DFT results

* gas-phase dissociative ionization e⁻ + TeMe(vinyl) → TeMe⁺ + C2H3 + 2 e⁻: B2GP-PLYP-D3(BJ)//ωB97X-D3(BJ) (remark: not checked against measurements) thermodynamic threshold (T = 0 K) 10.93 eV